clean Si(111)-2×2 with adatoms, band of the antisymmetric Ge-H stretch of GeH3 bonded to Si (2 modes per cell) at the reacting site after the step GeH4(g) → GeH3* + H* (at an adatom and the nearest rest atom (bare Si and bare Si)), cell area 1.5 nm²
functional: rev-vdW-DF2
remark: the product may have lower forms
bond length averaged over the stretching bonds: 1.542 angstrom

a-SiO₂ (4.1 OH/nm²), band of the antisymmetric Si-O stretch of O bonded to two Si (one mode per cell) at the reacting site after the step O-H* + Si(nPr)Cl3 → O-Si(nPr)Cl2* + HCl, cell area 1.5 nm²
functional: DFT (PBEsol)
remark: one small patch, and a learned potential made the glass; the product may have lower forms
bond length averaged over the stretching bonds: 1.622 angstrom